r2SCAN+rVV10 run on clean (100)-oriented TiN surface, reaction [C5H7O2]* + Mo(NtBu)2(NMe2)2 → NMe2* + [C5H7O2]Mo(NtBu)2(NMe2)* (Mo(NtBu)2(NMe2)2 = bis(tert-butylimido)bis(dimethylamido)molybdenum) at a full inhibitor layer of acetylacetone (enol) (bound by Hacac → C5H7O2* + ½ H2; 3.4 per nm²), 1.78 nm² supercell (remark: not checked against measurements; from a constrained structure, not a true saddle) finished: ΔE_TS (vs. separated reactants) = 4.23 eV
RPBE//rev-vdW-DF2 run on Me-amd adsorbed on Ru(10-11), Me-amd: N,N'-dimethylacetamidinate (remark: the same calculation in rev-vdW-DF2 missed its lab check) finished: formation energy referenced to gas-phase CH4, NH3 and H2 = 4.55 eV
r2SCAN-D4//ωB97X-D3(BJ) run on reaction SnH3(SH)(g) + e⁻ → SnH3(g) + SH⁻(g) (remark: not checked against measurements) finished: thermodynamic threshold (T = 0 K) = 0.79 eV
r2SCAN+rVV10//rev-vdW-DF2 run on H/IrSi(011), Si-terminated, axes b < a < c, surface cell area 1.57 nm² (remark: not checked against measurements; the thin slab's top layer has slid) finished: E_f per adsorbate at 15.3 nm⁻² (average, referenced to H2(g)) = -0.54 eV
HSE06 run on Sr2Pd [#62], relaxed using the r2SCAN functional, b the shortest axis and c the longest finished: mean Fermi velocity v_F = 4.69 ×10⁵ m/s
HISS run on HfZrO4 [Pc], Co on Hf's site, net spin 4 μB at charge +1 and 5 μB at charge 0, in a metastable form at charge +1 (remark: the same atoms are lower as another defect; may be a broken-symmetry spin state; the carrier changes its orbital on the way; the host also self-traps holes; such barriers missed their lab check, and real ones can be far lower) finished: Marcus hole-capture barrier, q = 0 = 0.03 eV
r2SCAN-D4//ωB97X-D3(BJ) run on gas-phase DEA reaction GaFBr2 + e⁻ → GaFBr + Br⁻ (remark: not checked against measurements) finished: thermodynamic threshold (T = 0 K) = 0.18 eV
transition-state theory on rev-vdW-DF2//r2SCAN+rVV10 run on Mo(110) (clean surface), MoCl5 adsorbed on a full inhibitor layer of butylphosphonic acid (bound by BuPO3H2 → PC4H10O3* + ½ H2; 5.9 per nm²), surface cell area 1.54 nm², p = 10 Pa (remark: not checked against measurements; each molecule is taken to wait as the bound ion; the adsorbed precursor is ionized, so this holds only at about one per cell; with estimated vibrations) finished: lg θ_eq for molecular adsorption at 400 °C, with no reactions considered = -4.0
scalar-relativistic LDA run on an isolated pair of neutral Fe and In atoms, lowest electronic state found, classical scattering by the repulsive part of the potential, by centre-of-mass energy (remark: not checked against measurements) finished: transport cross section at 100 eV = 4.31 Å², transport cross section at 300 eV = 2.67 Å², transport cross section at 1000 eV = 1.43 Å², transport cross section at 3000 eV = 0.769 Å²
r2SCAN+rVV10 run on a free-standing (101) film of 8 cation layers cut from polar orthorhombic (Pca21) HfO2, polar axis c, at +1.5% biaxial strain, with 1 × (OH⁻ added on the positive face and H⁺ added on the negative face) per 37 Å² cell (remark: not checked against measurements) finished: vertical distance from cation layer 7 to cation layer 8, counted from the surface with positive bound charge = 1.575 Å
r2SCAN run on non-crystalline In–Ga–Zn oxide with [In]:[Ga]:[Zn] = 3:1:1, O atom (neighbours Ga at 1.94 Å (which has 5 O), Zn at 1.99 Å (4 O), Zn at 2.11 Å (5 O), In at 2.13 Å (4 O); 3.24 Å from the defect) at an O vacancy (charge +1; the missing O was bonded to 3 In; nearest metals In at 1.9 Å, In at 2.1 Å, In at 2.7 Å, Zn at 3.2 Å and In at 3.6 Å) (remark: a learned potential made the glass; this form is never the stable one in HSE06) finished: integrated s spin density within the atom's PAW sphere = 0.003 electrons, p-projected spin density integrated over the atomic PAW sphere = 0.073 electrons
binary-encounter-Bethe (BEB) theory on Hartree-Fock orbitals with an ωB97M-V threshold run on gaseous C2H2, name: acetylene (remark: not checked against measurements) finished: total EI cross section (12 eV) = 0.146 Å², total EI cross section (15 eV) = 0.783 Å², total EI cross section (20 eV) = 1.67 Å², total EI cross section (30 eV) = 3.06 Å², total EI cross section (50 eV) = 4.21 Å², total EI cross section (70 eV) = 4.44 Å²
r2SCAN+rVV10 run on H2S on Si(111) terminated by one OH group per surface Si atom, molecular adsorbate, areal density 0.87 nm⁻² (remark: an idealized termination) finished: E_def,surf = 0.10 eV, adsorbate strain energy (distortion/interaction analysis) = 0.01 eV, interaction energy between the deformed adsorbate and the deformed surface = -0.55 eV, nonlocal dispersion contribution to the adsorption energy = -0.12 eV, ΔZPVE upon adsorption = 0.07 eV, harmonic wavenumber of the highest-frequency adsorbate mode = 2586 cm-1
scalar-relativistic ωB97M-V run on He + Lu system (two neutral atoms in free space), state: lowest found, energy reference: free atoms (remark: not checked against measurements) finished: V(r = 1.4 Å) = 4.605 eV, V(r = 1.5 Å) = 3.092 eV, V(r = 1.6 Å) = 2.104 eV, V(r = 1.8 Å) = 1.050 eV, V(r = 2 Å) = 0.603 eV, V(r = 2.2 Å) = 0.393 eV
LDA run on rutile TiO2, (110) film strained 25% of the way to the lattice of IrO2, space group P42/mnm, the ideal rutile cell's axes a ≤ b, single domain at 0 K and fixed strain (remark: the same calculation in r2SCAN+rVV10 missed its lab check; functionals disagree on whether it's polar; undoped rutile TiO2 comes out much too soft) finished: effective dielectric constant perpendicular to the film plane over a ±1 MV/cm field range = 201, field-induced polarization perpendicular to the film at 1 MV/cm = 17.68 μC cm⁻², dielectric energy storage density under a field of 1 MV/cm perpendicular to the film = 7.46 J/cm³
r2SCAN run on antipolar Pbca-ZrO2 with 12.5% of the host cations replaced by lutetium and 12.5% by niobium, zero external stress, random alloy modelled by one Zr24Lu4Nb4O64 SQS (remark: not checked against measurements) finished: E − E_Pca2_1 = -7.9 meV per formula unit
r2SCAN run on Mo3Al [#223], native Mo interstitial (Mo_i) (remark: not checked against measurements) finished: effective E_f of the defect in stoichiometric material at 300 °C = 7.68 eV
RPBE run on interstitial C at a Σ5 (210)[001] symmetric tilt grain boundary in Cu3Au-structured Al3Sc, 1.12 nm² per solute atom (remark: not checked against measurements) finished: segregation energy at the most stable site, relative to an interstitial site in bulk Al3Sc (negative = favourable) = -0.34 eV
unimolecular rate theory on ωB97M-V//PBE0-D3(BJ) run on gaseous RhCl(CO)2, at 10 Pa with 100 Pa N2 as the bath gas (remark: this method missed its lab check on main-group rates; faster routes may be missing) finished: decadic logarithm of the maximum total rate coefficient for single-step unimolecular decomposition in s⁻¹ at 100 °C = -8.0, decadic logarithm of the maximum total rate coefficient for single-step unimolecular decomposition in s⁻¹ at 200 °C = -2.4, decadic logarithm of the maximum total rate coefficient for single-step unimolecular decomposition in s⁻¹ at 300 °C = 1.3, decadic logarithm of the maximum total rate coefficient for single-step unimolecular decomposition in s⁻¹ at 400 °C = 3.8, T(k_tot,upper = 0.01 s⁻¹) for one-step unimolecular decomposition = 210 °C
optB88-vdW//r2SCAN+rVV10 run on amorphous InGaZnO4 with 6.9 OH per 100 Å² of surface, reaction O-H* + Hf(NMe2)4 → O-Hf(NMe2)3* + HNMe2 (Hf(NMe2)4 = tetrakis(dimethylamido)hafnium), 1.16 nm² supercell (remark: r2SCAN+rVV10 missed its lab check on barriers; a lower path may exist; one patch of a glass that a learned potential made; the slab has a lower form) finished: ΔE_TS (vs. separated reactants) = -2.00 eV
r2SCAN run on α-quartz SiO2 [#154], C atom occupying a Si lattice site complexed with Cu at an interstitial site (C_Si–Cu_i), charge +2, C1 symmetry, local vibrational mode: the highest of 2 (remark: its lab check passed, but had no case like this) finished: harmonic wavenumber ν̃ = 1538 cm-1, ω_harm (¹²C → ¹³C at the defect's C) = 1499 cm-1, ω_harm (¹⁶O→¹⁸O, one O at 1.27 Å from defect C) = 1521 cm-1
optB88-vdW//rev-vdW-DF2 run on dissociation of adsorbed cyclo[CH(O)CHCHCHCHCH] into cyclo[CCHCH(O)CHCHCH]* and H* on Rh(211) (remark: the same calculation in rev-vdW-DF2 missed its lab check) finished: activation energy (E_a) relative to the adsorbed reactant state = 0.94 eV
harmonic transition-state theory on optB88-vdW//rev-vdW-DF2 run on reaction Al(CH3CH(CH2)CH3)(EtCp)* → Al(CH3CH(CH2)CH3)* + (EtCp)* on Al/Ir-terminated IrAl(110) (remark: the same calculation in rev-vdW-DF2 missed its lab check on barriers) finished: decadic logarithm of the forward rate coefficient in s⁻¹ at 200 °C = 11.2, decadic logarithm of the forward rate coefficient in s⁻¹ at 300 °C = 11.6, decadic logarithm of the forward rate coefficient in s⁻¹ at 400 °C = 11.9, log₁₀(k_−1/s⁻¹), reverse step, per site with θ = 1 for each reacting adsorbate, T = 300 °C = 9.7
rev-vdW-DF2//PBE0-D3(BJ) run on gas-phase reaction cyclo[C(CH(CH3)2)CH2CH2C(CH3)CHCH] → cyclo[C(CH3)CH2CH2C(CHCH3)CHCH] + CH3 finished: Δ_rH(298 K) = 263.8 kJ mol⁻¹